alpha-cristobalite SiO2 (101) surface carrying 4.9 × 10¹⁴ single silanols/cm², band of the symmetric Si-C stretch of CH3 bonded to Si (mixed with the symmetric Si-O stretch of O bonded to two Si; motion of the slab's own bonds; one mode per cell) at the reacting site after the step O-H* + SiMe3(NC4H8) → O-SiMe2(NC4H8)* + CH4, cell covering 1.6 square nanometres / DFT-PBEsol (remark: the product may have lower forms) / average interatomic distance in the bonds that stretch: 1.857 Å
hydroxylated monoclinic HfO2(-111) slab carrying 2.3 bridging and 2.3 terminal OH groups per square nanometer, band of the Hf-O stretch of OH bonded to Hf (mixed with the torsion of OH bonded to Hf; one mode per cell) at the reacting site before the step O-H* + GaEt3 → O-GaEt2* + C2H6, cell covering 1.3 square nanometres / rev-vdW-DF2 / average interatomic distance in the bonds that stretch: 2.050 Å
amorphous InGaZnO4 surface carrying 6.9 × 10¹⁴ OH/cm², band of the symmetric W-F stretch of F bonded to W (one mode per cell) at the reacting site after the step O-WF5* + H2O → O-WF4(OH)* + HF (earlier: WF6 binds at O-H and loses F as HF), cell covering 1.2 square nanometres / r2SCAN+rVV10 (remark: one small patch, and a learned potential made the glass; the product may have lower forms) / average interatomic distance in the bonds that stretch: 1.896 Å / axial component of the bond's Cartesian interatomic force constant: 19.8 eV/Å²
H-passivated Si(100)-2×1 surface made up of H–Si–Si–H dimers, band of the Si-C stretch of CH2 bonded to C and Si (one mode per cell) at the reacting site after the step Si-H* + Si(nPr)Cl3 → Si-Si(nPr)Cl2* + HCl, cell covering 1.2 square nanometres / DFT-PBEsol (remark: the product may have lower forms) / average interatomic distance in the bonds that stretch: 1.867 Å